| crystal | symmetry | case | method | elastic constant C44 [GPa] | Poisson's ratio (Hill average) | longitudinal speed of sound in a polycrystal [km/s] | transverse speed of sound in a polycrystal [km/s] | elastic Debye temperature [K] |
|---|---|---|---|---|---|---|---|---|
| CoNi2Al3 | P4/mmm | - | SevenNet-0 (machine-learned potential) | 80.40 | 0.364 | 6.342 | 2.929 | 430.2 |
| Rb2GeH5F | I4mm | fixed Rb2SiH5F cell | PET-MAD-S 1.6 (machine-learned potential) | 10.10 | 0.302 | 3.194 | 1.702 | 227.7 |
| In4Si3GeO14 | R-3m | - | MACE-MPA-0 (machine-learned potential) | 117.2 | 0.316 | 7.232 | 3.752 | 577.5 |
| Ag2Mn2TiSe6 | P-31m | - | MACE-MPA-0 (machine-learned potential) | 4.79 | 0.428 | 3.269 | 1.159 | 141.1 |